Calculated properties

When an O atom (bonded to 1 In, 1 Ga and 2 Zn; 2.62 Å from the defect) at an O vacancy holding one H (charge +1; as H on metal; the missing O was bonded to 1 In and 3 Zn; nearest metals Zn at 1.8 Å, Zn at 2.0 Å, In at 2.2 Å, Zn at 2.6 Å and Ga at 3.3 Å) in amorphous InGaZnO4 is calculated with HSE06 on r²SCAN geometries (remark: such values missed their lab check; a learned potential made the glass), the quadrupole coupling C_Q of ¹⁷O is 2.60 MHz.